Simulation summary

Formula; Symmetry; Theory; Remark; Magnetization M [μ_B/atom]
C40 Al2W; -; r²SCAN; -; 0.0
BaMgS3Zn; Pmn21; r²SCAN; -; 0.0
GePtZr; Pnma; r²SCAN; -; 0.0
DyMg7; I4/mmm; r²SCAN; 4f moments left out; 0.0
Br4CsIn; Pnma; r2SCAN+rVV10; -; 0.0
Ga3Al; P42/mnm; r²SCAN; -; 0.0
Au7Li; Fm-3m; r²SCAN; -; 0.0
FeBe4B; R3m; LDA; the magnetic order is undecided; 0.1